Within CCSD(T)//ωB97X-D3(BJ), the gas-phase dissociative ionization e⁻ + Bi(OH)3 → Bi(OH)2 + OH⁺ + 2 e⁻ (remark: not checked against measurements) is found to have a thermochemical onset at 0 K of 16.34 eV.